DFT results

crystal	space group	case	method	remark	energy relative to the rocksalt structure [meV/atom]
CaO (quicklime)	Cmcm, No. 63	-	SCAN	-	105.6
SrO	P63/mmc	started as P63/mmc	WC	doubtful: it includes the strain energy of another functional's geometry	75.65
SnTe (tin(II) telluride)	P6<sub>3</sub>/mmc, No. 194	-	MS1	-	140.6
BaO (barium monoxide)	P6<sub>3</sub>/mmc, No. 194	from an initial WZ structure	r2SCAN	-	42.00